Simulation summary

We ran DFT-PBEsol on neutral Al_i in cubic Al4PN3 [No. 215] (periodic cell with 32 atoms) (remark: doubtful) and found that its net spin magnetic moment per cell is 0.184 μB and its maximum site-projected spin moment is 0.013 μB. We ran LDA (VWN) on Pb_Li in rock-salt LiH (on 1 of 27 sublattice sites) (remark: doubtful) and found that its net spin magnetic moment per cell is 0.001 μB and its maximum site-projected spin moment is 0.000 μB. When Co_Zn in trigonal ordered Cd0.5Zn0.5O [No. 156] (on 1 of 9 sublattice sites) is calculated with DFT-PBE, the net spin magnetic moment per cell is 3.074 μB and the maximum site-projected spin moment is 2.706 μB. When Br substituting for S (site 2 of 2) in KS [P-62m] (5.56% Br) is calculated with PBE0 (remark: doubtful), the net spin magnetic moment per cell is 1 μB and the maximum site-projected spin moment is 0.501 μB.